Calculated properties

formula, symmetry, case, method, result, experiment
ZrGeSi, Cmcm, (130) surface, PBEsol, work function 4.2 eV, -
Mn15FeV4N20, P4/m, compare: mixture, RPBE, volume in RPBE 9.21 Å³ per atom; formation energy in RPBE -0.220 eV per atom; largest moment on an atom in RPBE 3.02 μB, -
Mn2Sc3In2Ti4N8, P-3m1, -, r2SCAN, density 5.76 g/cm³; energy above competing phases 27 meV/atom; cohesive energy 5.79 eV/atom; states at Fermi level 0.34 per eV per atom, -
BaSrZrNbO6, F-43m, -, r2SCAN, volume 14 Å³/atom, -
SrLaMgSbO6, Pc, -, r2SCAN, energy of formation -2.9 eV/atom, -
Cs2K, P4_2/mnm, -, r2SCAN, volume 106 Å³/atom, -
Rb3RhIrI9, P-6m2, -, vdW-DF-cx, density 5.31 g/cm³; energy above competing phases 24 meV/atom, -
Ga2S3, Cmc21, -, r2SCAN, net moment 0.0 μB/atom, -
CaBe2(NH3)2F6, P-3, (10-10) surface, r²SCAN+rVV10, surface energy 0.6 J/m2, -
Ba2HfS5, P2, -, r²SCAN+rVV10, energy of formation -1.9 eV/atom, -
Zr2Ti2C3As, P63/mmc, -, r2SCAN, energy of formation -1.0 eV/atom, -
Hg2TaF6, P-31m, -, r²SCAN+rVV10, energy of formation -2.7 eV/atom, -
CsTiNb2W8Si22N44, Pm, (010)-oriented surface, r2SCAN, work function 3.3 eV, -
Ca3SnO, R-3m, -, HSE06, calculated band gap 1.0 eV, -
Pb2Sc9N6S2, P-3m1, -, PBEsol, density 5.81 g/cm³; energy above competing phases 32 meV/atom; states at Fermi level 0.21 per eV per atom, -
body-centered cubic niobium metal, -, -, "r²SCAN, for its lowest face", surface energy 2.21 J/m²; work function 4.58 eV, "work function = 4 eV (bcc, thermionic emission)"